DFT-r2SCAN run on Al10Ru2Sc (Cmcm, no. 63) finished: interband ε2 (3 eV) = 21, interband ε2 (5 eV) = 11
r2SCAN+rVV10 run on Sc4GeTe4 (C2/m, no. 12) finished: interband ε2 (0.5 eV) = 0.52, interband ε2 (0.75 eV) = 1.9, interband ε2 (1 eV) = 3.4, interband ε2 (1.25 eV) = 12, interband ε2 (1.5 eV) = 15, interband ε2 (2 eV) = 14
r2SCAN+rVV10 run on CdK2Sb2 (C2/m, no. 12) finished: interband ε2 (0.5 eV) = 3.5, interband ε2 (0.75 eV) = 3.6, interband ε2 (1 eV) = 4.3, interband ε2 (1.25 eV) = 4.5, interband ε2 (1.5 eV) = 6.8, interband ε2 (2 eV) = 7.3
DFT-r2SCAN run on In5PtY (P4/mmm, no. 123) finished: interband ε2 (3 eV) = 16, interband ε2 (5 eV) = 5.7